With DFT-LDA, we obtain for Ta$_2$V$_3$C$_4$ (No. 12) a rigidity modulus of 178 GPa and a Young's modulus of 443 GPa. With r²SCAN, we obtain for ScNbN$_2$ (No. 194) a magnetic moment of 0.00 μ_B/atom. With HSE, we obtain for Zn$_2$FeSbO$_6$ (No. 146) a calculated E$_{gap}$ of 3.66 eV. Calculations on ScInSn (No. 63) with r2SCAN+rVV10 yield a magnetic moment of 0.00 μ_B/atom. With r²SCAN, we obtain for BaLu$_2$Se$_4$ (No. 62) an E$_{form}$ of -2.24 eV atom⁻¹. With r²SCAN, we obtain for LaPd$_2$Ga (No. 62) a calculated E$_{gap}$ of 0.00 eV. In experiments on NiCO3 (R-3c), the density is 4.388 g/cm³ (gaspeite). Calculations on calcite-type nickelous carbonate with r²SCAN yield a D$_{calc}$ of 4.42 g/cm^3, an energy relative to the most stable decomposition products of -123 meV atom⁻¹ and a cohesive energy of 5.57 eV atom⁻¹. With r2SCANh, we obtain for Mg$_4$Ti$_5$GeO$_{16}$ (No. 8) a magnetic moment of 0.00 μ_B/atom. With a hydrogen-like model (on r2SCAN+rVV10's band mass), we obtain for Se$_{As}$ in indium monoarsenide (remark: a hydrogen-like estimate) a HSE06 donor ionization energy of 0.00 eV and a HSE06 trap depth of the deepest defect level, relative to the nearest band edge of 0.00 eV. With r²SCAN, we obtain for ZrTi2Co (Cmcm) a magnetic moment of 0.00 μ_B/atom. With r²SCAN, we obtain for hexagonal perovskite Ba$_5$Nb$_4$O$_{15}$(0001) an ionisation energy of 5.06 eV. With r²SCAN, we obtain for chromium monogermanide (No. 198) a K$_0$ of 75 GPa. With r²SCAN, we obtain for Ag$_2$CdSiSe$_2$S$_2$(10$\bar{1}$) (No. 7) a surface formation energy of 0.34 J m-2. Calculations on NaBaMn$_4$As$_4$(001) (No. 123) with r²SCAN yield a surface formation energy of 0.35 J m-2. With r²SCAN, we obtain for Sc$_{i}$ in Nb$_4$N$_5$ (No. 87) a difference in total cell magnetic moment (with minus without one interstitial Sc atom) of 0.00 μ_B. Calculations on MgGa$_2$SnN$_4$ (No. 82) with HSE yield a calculated minimum direct band gap of 2.39 eV and a calculated E$_g$^SOC of 2.38 eV. Calculations on Cs$_2$MgBr$_4$ (No. 139) with HSE yield a calculated minimum direct band gap of 5.13 eV. With r²SCAN, we obtain for Al$_7$Ti$_8$NbN$_{16}$(301) (No. 2) a WF of 2.63 eV. Calculations on Tb$_2$Co$_2$Al(013) (No. 71) with r²SCAN yield a surface formation energy of 1.39 J m-2. With r2SCAN+rVV10, we obtain for CuGe$_2$As$_3$(11$\bar{1}$) (No. 9) a surface formation energy of 0.86 J m-2. Calculations on Zr2BeSi (Amm2) with r²SCAN yield a magnetic moment of 0.00 μ_B/atom. With r²SCAN, we obtain for Ba$_{24}$CuSn$_7$O$_{40}$(001) (No. 82) a surface formation energy of 0.68 J m-2. Calculations on MoCoP2 (P63/mmc) with GGA-PBEsol yield a rigidity modulus of 130 GPa and a Young's modulus of 328 GPa. Calculations on AlB2-type chromium diboride with r²SCAN yield an elongation of the equilibrium crystal shape of 1, a Wulff shape flatness of 1.1, a surface energy weighted by Wulff facet area fractions of 2.176 J m-2, a formation energy of a 5 nm nanoparticle of -0.209 eV atom⁻¹ and an ECS sphericity of 0.90.